First-principles data

When Li on Mg's site in PbMg2O4 (Fd-3m) is calculated with r²SCAN, against HSE06's band edges, the donor energy level below the bottom of the conduction band is 1.27 eV, the acceptor ionization energy ΔEA from the valence band edge is 0.97 eV and the deepest defect level measured from the nearest band edge is 0.97 eV.
We ran DFT-r2SCAN on Nb7S3 (C2/m) (no spin) and found that its V/N is 17.5 Å³ per atom.
When Rb2Ti(IO3)6 (R-3) is calculated with DFT-r2SCAN, the ΔHf is -0.90 eV atom⁻¹.
When aluminum selenide (Cc) is calculated with DFT-r2SCAN, the m*e along the lightest axis is 0.21 m_e, the m*e along the heaviest axis is 0.29 m_e, the interband spacing to the next-higher band at the electron band edge is 0.53 eV, the smallest vertical gap to the next band up among states near the conduction band edge is 0.43 eV, the splitting between the spin-up and spin-down conduction band minima is 0.00 eV and the effective hole mass mh* along the direction of smallest mass is 0.60 m_e.
When the (112) surface of ZrCuSi (Pnma) is calculated with DFT-r2SCAN, the surface formation energy is 1.98 J/m^2.
When Ti₂IrIn (I4/mmm) is calculated with DFT-r2SCAN, the V/N is 17.6 Å³ per atom.
When La₂SnOS₄ (Pbam) is calculated with r²SCAN+rVV10, the volumetric mass density is 5.49 g cm⁻³ and the E_coh is 5.45 eV atom⁻¹.
We ran DFT-r2SCAN on WAl (P4/nmm) and found that its ΔHf is -0.12 eV atom⁻¹.
We ran DFT-r2SCAN on the (1 0 0) surface plane of Ca₅Mg₄V₆O₂₄ (I4₁22) (remark: may be polar) and found that its surface formation energy is 1.16 J/m^2.
When CsHf₂Ir₈Sb₂ (P4/mmm) is calculated with DFT-r2SCAN, the modulus of elasticity in shear is 62 GPa and the E is 151 GPa.
We ran DFT-HSE06 on LiMgSiS (R3̄m) and found that its calculated band gap is 0.86 eV.
When Ac₃MgIr (Cmcm) is calculated with DFT-PBEsol, the B0 is 32 GPa.
We ran DFT-r2SCAN on La2ThTe5 (Pnma) and found that its calculated band gap is 0.97 eV.
We ran a constant relaxation time in r²SCAN with spin-orbit coupling on K3Cu3W2S7 (P21) (temperature: 300, doping: 20) and found that its n-type Seebeck coefficient S (CRTA, n = 10²⁰ cm⁻³, T = 300 K) is -136 μV/K and its CRTA Seebeck coefficient α at a p-type carrier density of 10²⁰ cm⁻³ and 300 K is 184 μV/K.
When TbYF₆ (P321) is calculated with DFT-r2SCAN (remark: 4f moments left out), the net spin moment is 0.00 Bohr magnetons per atom.
We ran DFT-r2SCAN on EuThSe₂ (R3̄m) and found that its ΔHf is -1.98 eV atom⁻¹.